otherwise clean InP(001)-2×4 with mixed dimers, reaction AsH2C(CH3)3(g) + Cl* → AsHC(CH3)3* + HCl(g) (exchange with a surface group; the molecule's H atom bonds to the surface group's Cl atom, and the rest of the molecule stays on the surface) at a surface In atom, with H bonded to a neighboring P, cell area 2.77 nm²
functional: rev-vdW-DF2//r²SCAN+rVV10
remark: not checked against measurements
initial-state adsorption energy ΔE$_{ads}$ (negative if energetically favourable): -0.79 eV
E(separated products) − E(separated reactants): 0.89 eV
E(adsorbed products before desorption) − E(separated reactants): 0.71 eV
desorption energy of the gaseous byproduct: 0.18 eV

hexagonal Ta$_{5}$N$_{6}$ [P6$_{3}$/mcm], interstitial F (F$_{i}$) diffusion, along the fastest direction [001], p(F$_{2}$) = 1 bar, assuming a dilute solution and no compound formation
functional: r²SCAN+rVV10 + harmonic transition-state theory on rescaled r²SCAN geometries and vibrations
remark: not checked against measurements; the real crystal is probably full of vacancies, unlike this ideal one; one saddle of the network is mostly a move of host atoms, with an assumed prefactor; beyond the dilute limit, so only a formal value
log10 P (permeability in atoms/m/s, T = 100 °C): -11.4
log10 P (permeability in atoms/m/s, T = 400 °C): 1.4

monoclinic HfO2 [P21/c], vanadium (V, which isn't a vacancy) on Hf's site, charge -1, spin 1, about C1 symmetry, nucleus: O with 3 Hf at 2.12 to 2.18 Å and 1 V at 2.30 Å, 2.3 Å from the atom with the most spin
functional: PBEsol on HSE06 geometries
¹⁷O isotropic hyperfine coupling constant: 1.60 MHz
A$_{dip}$(¹⁷O) (A∥ = A$_{iso}$ + 2A_dip): 1.24 MHz
¹⁷O quadrupolar coupling constant C$_{Q}$: -0.49 MHz
net unpaired spin inside the atomic Voronoi polyhedron: 0.000 electrons

C_O-H complex near the a-SiO$_{2}$/a-InGaZnO$_{4}$ interface, a-InGaZnO$_{4}$ side of interface 2, d = 6.4 Å
functional: HSE06
remark: one site in one model; includes a wider rearrangement of the stack; an unsure charge correction; not checked against measurements
binding energy of H relative to a free H atom (positive if bound), charge state +5 before and after binding: 5.28 eV
binding energy with respect to atomic H (positive = exothermic binding) at E$_{F}$ = E$_{C}$ of amorphous InGaZnO$_{4}$: 3.21 eV

3C-SiC (F-43m) with Be on 6.25% of the Si sites (3.0×10²¹ cm⁻³), periodic array of neutral dopants, at the undoped r2SCAN lattice, site symmetry -43m, no spin-orbit coupling
functional: LAK on r²SCAN geometries
remark: not checked against measurements; another form is close in energy, and other methods may prefer it
energy of the VBM above the Fermi level for the undoped host at the same hole concentration, assuming rigid bands: 0.439 eV
D(E$_{F}$) for rigid bands of the pure host at matched hole density: 2e+22 per eV per cm³

otherwise H-covered AlN(0001), reaction OH* + H* → O* + H2(g) (elimination from an adsorbed fragment; the group's H leaves with the other site's H, and its O atom bonds to that site) at two neighbouring top atoms (Al-OH and Al-H), H on three top atoms in four, 1.00 nm² cell
functional: transition-state theory on RPBE//r²SCAN+rVV10
remark: not checked against measurements; the surface rearranged as it relaxed
lg(k/s⁻¹), path start → TS, at 1100 °C: 10.5
lg(k/s⁻¹), path start → TS, at 1350 °C: 10.9
lg(k/s⁻¹), path start → TS, at 1600 °C: 11.1

the aqueous cleavage of the In-O bond of In(OH)2(H2O)-OSn(OH)3 (a cluster model of an oxide of In, Ga, Zn or Sn, such as IGZO or ITO) by HF with H3O⁺, 3 further explicit waters, etchant at 1 mol/L, its parts already together, a path on which the metal first binds the new group
functional: ωB97M-V/C-PCM//B3LYP-D4
remark: this method missed its lab check; the metal has fewer neighbors than in many solids, so may react far more easily than its film; the metal may hold too few waters; ωB97M-V's barriers on metals are below measured ones; forms with a further bridge, which can be much lower, were left out
largest free energy barrier at 25 °C measured from the reactants or any preceding minimum: 41.7 kJ/mol
per-bond log10 TST rate (rate in s⁻¹) for 1 M preassociated etchant at T = 25 °C: 5.5

3-atom Mg nanocluster on the Si(100)-(2×1) surface whose dimer atoms are each terminated by one H, lowest-energy structure found, unreacted with the surface
functional: r²SCAN+rVV10
remark: this method missed its lab check
formation energy per atom with respect to bulk metal: 1.28 eV
E$_{b}$/n relative to isolated gas-phase atoms (positive = bound): 0.53 eV

amorphous oxide with a metal composition of In:Ga:Zn = 2:1:3, Zn atom (bonded to 4 O; 3.34 Å from the defect) at interstitial H (charge -1; as H on metal; nearest metals Zn at 1.7 Å, In at 1.8 Å, Zn at 2.7 Å, Zn at 2.8 Å and Zn at 3.0 Å)
functional: LAK on r²SCAN geometries
remark: such values missed their lab check; a learned potential made the glass; usually not the lowest form at this charge; includes a lasting rearrangement of the glass
⁶⁷Zn C_Q: -19.4 MHz

monoclinic ZnGaInO$_{4}$ [P2/m], Ga-site Mn, Ga and Zn ordered in rows, charge -1, spin 5/2, about Cs symmetry, nucleus: Mn with 5 O at 2.06 to 2.27 Å, part of the defect and with the most spin
functional: HSE06
remark: not checked against measurements; rough, as it's sensitive to the k-mesh; the sign means little, as η is near 1
⁵⁵Mn quadrupole coupling constant C$_{Q}$: -12.5 MHz
EFG asymmetry parameter η: 0.99

aqueous [Mg(C3H3O4)(H2O)4]⁺, octahedral, singlet, ligand bound by 2 carboxyl O, protonated at carboxyl O; ligand, in any protonation state: malonate
functional: ωB97M-V/SMD//B3LYP-D4 with no outer waters
lowest magnesium–carboxyl oxygen Wiberg bond order: 0.09
max WBI(Mg–O_carboxyl): 0.12
Wiberg bond order between Mg and coordinated water: 0.09

4H-SiC, Si-site Ti paired with interstitial F, 4H polytype, +1 charge state, Si site with 4 C neighbors at 1.88–1.89 Å
functional: r2SCAN
remark: such values missed their lab check
Si 2p XPS binding energy shift from the pristine host (initial-state approximation, one atom 3.3 Å away from the defect center): 0.30 eV
C 1s core-electron binding energy shift ΔCEBE referenced to defect-free bulk (initial-state model, mean of 3 atoms at a distance of 3.6 Å from the defect centre): 0.46 eV
Si 2p XPS binding energy shift from the pristine host (initial-state approximation, one atom 5.0 Å away from the defect center): 0.71 eV

HCl adsorbed on Ru(0001) precovered with 9.8 O per nm², 1.02 nm² cell
functional: r²SCAN+rVV10//rev-vdW-DF2
remark: the same calculation in rev-vdW-DF2 missed its lab check on clean surfaces
adsorption energy E$_{ads}$ (negative = bound): -0.82 eV

hydrolysis of the Ge-H bond of Ge(GeH$_{3}$)$_{3}$-H (a cluster model of germanium) by water assisted by NH$_{3}$ in aqueous solution, explicit solvation by 3 extra waters, 1 molar etchant, direct channel, not via an adduct
functional: PBE0-D3(BJ)/SMD//B3LYP-D4
remark: this method missed its lab check
reactant-complex free energy at 25 °C, referenced to the free reactants: 23.5 kJ/mol
Gibbs free energy of activation for Ge–O bond formation, Ge–H bond cleavage and H transfer at 25 °C relative to the separated reactants: 136.1 kJ/mol
G(product complex) − G(separated reactants) at 25 °C: 32.6 kJ/mol

orthorhombic ReAl$_{6}$ [Cmcm], Re-rich by 0.2 at.%
functional: PBEsol + dilute-defect thermodynamics
remark: the same calculation in r2SCAN missed its lab check on diffusion in compounds; a lower path may exist; may not be converged with the cell's size
apparent activation energy for a-axis diffusion by the Re vacancy mechanism at 300 °C, vacancy formation plus migration: 6.83 eV

bromellite (BeO), Be-site B paired with the O vacancy, charge +1, atom: O with 1 B at 1.53 Å and 3 Be at 1.71 to 1.74 Å, 1.5 Å from the defect
functional: r2SCAN
ground-state partial charge on oxygen from Bader analysis: -1.70 e
defect-induced change in the Bader charge on oxygen: 0.02 e

α-cristobalite SiO2(101) with 4.9 single silanols per nm², band of the symmetric C-H stretch of CH2 bonded to C and N (mixed with the symmetric C-H stretch of CH3 bonded to C; 2 modes per cell) at the reacting site after the step O-SiMe3* + SiH2(NEt2)2 → O-SiH2(NEt2)* + SiMe3(NEt2) (earlier: SiMe3(NMe2) binds at O-H and loses NMe2 as HNMe2), 1.6 nm² cell
functional: PBEsol
remark: the product may have lower forms
average length of the bonds undergoing the stretching vibration: 1.108 angstrom

gas-phase reaction Cu(guan) → Cu + guan, guan: N,N'-diisopropyl-2-dimethylamidoguanidinato
functional: CCSD(T)//PBE0-D3(BJ)
remark: not checked against measurements; the program warned about an electronic state
enthalpy of bond dissociation at 298 K: 289.9 kJ/mol

fluorine incorporated in place of oxygen in an amorphous In-Ga-O network (In-to-Ga ratio of 1 to 1), threefold O site in the pristine host, with Ga at 1.83 Å and In at 2.09 and 2.10 Å
functional: HSE06 (relaxed in HSE06)
remark: a learned potential made the glass; not checked against measurements; one site in one model; one of its charges may have a lower form; the ion has left its site, so it's more like an interstitial near a neutral vacancy; includes a lasting rearrangement of the glass
transition level ε(+1/−1) measured down from the CBM: -0.82 eV

adatom of H on free-standing monolayer WSe2 (2H) under 2% biaxial compression
functional: dielectric-dependent range-separated hybrid r²SCAN
remark: the same atoms are lower as another defect; such values missed their lab check
transition level ε(+1/0) measured from the VBM: 1.07 eV
transition level ε(+1/0) measured down from the CBM: 1.59 eV
vacuum-referenced (+1/0) charge transition level: -4.63 eV
transition level ε(0/−1) measured from the VBM: 1.94 eV
transition level ε(0/−1) measured down from the CBM: 0.73 eV
vacuum-referenced (0/-1) charge transition level: -3.76 eV

In-Zn-O in the amorphous phase (In:Zn at. ratio 1:1), O atom (neighbours Zn at 1.87 Å (which has 4 O), Zn at 1.95 Å (4 O), In at 2.03 Å (5 O)), pristine structure from quench run 5, 1 eV line broadening, absolute energy scale set by the measured peak of ZnO
functional: r²SCAN with half a core hole
remark: such values missed their lab check; a learned potential made the glass
E$_{peak}$ (O K-edge XAS, peak 5 of 5): 544.6 eV

hafnon (HfSiO$_{4}$), Hf-site Y paired with the O vacancy, charge +1, atom: O with 2 Si at 1.65 to 1.76 Å and 1 Hf at 2.29 Å, 4.2 Å from the defect
functional: HSE06 ΔSCF on r²SCAN geometries
remark: such values missed their lab check
O 1s core-level binding energy shift from the defect-free crystal: 1.61 eV

gaseous Fe(C17H29)(C13H19) (C17H29 has SMILES CC(C)(C)c1cc(C(C)(C)C)[c-](C(C)(C)C)c1, C13H19 has SMILES C=C(C)[CH-]C1=CCC2CC1C2(C)C), from the crystal with space group P212121, 4 formula units per primitive cell
functional: rev-vdW-DF2
dipole moment: 1.02 D
mean Fe–C bond distance: 2.096 angstrom

cubic Pt [Fm$\bar{3}$m], interstitial S, other low-energy S position, CN = 6 (Pt), 1.97 Å to the nearest regular Pt lattice site
functional: r2SCAN
remark: run without spin, though r2SCAN would give the crystal moments
S vibrational energy ħω (lowest of three modes, frozen host lattice): 51 meV
energy quantum of the second-highest of the three localised sulfur vibrations with the host held fixed: 51 meV
highest S vibrational frequency ħω in the rigid-lattice approximation: 51 meV